DFT results

Compound & Case & Functional & Remark & Energy gain on capture of a free S atom (positive if bound) without change of the charge state 0 [eV] & Energy gain on capture of a free S atom (positive if bound) without change of the charge state -1 [eV] & Energy cost of removing the bound S as a free atom with EF at mid-gap of 4H-SiC [eV] & Binding energy relative to an isolated S atom with the Fermi level at the conduction band minimum of 4H-SiC (positive = bound) [eV] \\
\hline
C dangling bond (backed by three C, a C on a Si site of the top layer) with added S near the interface of SiO2 on the polar faces of 4H-SiC (model 4) & 1.1 Å into the 4H-SiC from its (0001) silicon-face interface with SiO2 (interface 1) & HSE & one site in one model; the site was built around H, so may be tight; a lower structure may be missing; its depth differs with its charge; not checked against measurements & 1.97 & 3.14 & 1.97 & 2.92 \\